PET-MAD-S 1.6 (machine-learned potential) run on ordered HgS0.25Se0.5Te0.25 (space group #156), lattice parameters set to Cd4SSe2Te values finished: B_0 = 52 GPa
DFT-PBEsol run on RbHSO4 (space group #14) finished: B_0 = 15 GPa
PW91 run on CuBiPCl (space group #31) finished: B_0 = 28 GPa
MACE-MPA-0 (machine-learned potential) run on HfRuTi2O8 (space group C2/m) finished: B_0 = 204 GPa
PET-OMat-S (machine-learned potential) run on sphalerite (ZnS) finished: B_0 = 69 GPa; vs experiment: bulk modulus = 75.2 GPa (sphalerite)
DFT-PBEsol run on WSi (space group #65) finished: B_0 = 235 GPa
DFT-PBE run on cubic double perovskite Ba2YNbO6 finished: B_0 = 135 GPa
DFT (LDA) run on B1 TiC finished: B_0 = 285 GPa; vs experiment: bulk modulus = 242 GPa (rock-salt)